Computed values

| Compound | Symmetry | Functional | Computed E_g [eV] |
|---|---|---|---|
| CrP2 | Cmc21 | HSE06 | 0.25 |